Computed values

bare (110)-oriented molybdenum surface, surface Mo atom (bonded to H and 10 Mo, and to C of the adsorbate; level with the adsorbate-free surface's top heavy atom; one of 3 alike) beside intact adsorbed (2,4-dimethylpentadienyl)(ethylcyclopentadienyl)ruthenium, coverage 0.89 per nm² by PBEsol ΔSCF on r2SCAN+rVV10 geometries (remark: its lab check passed, but had no case like this; partly dissociated, with a bond stretched by over 18%) => Mo 3d5/2 BE (vs. EF, one-point calibration to experiment) 227.67 eV, EB(Mo 3d5/2) − EB(substrate Mo 3d5/2) -0.22 eV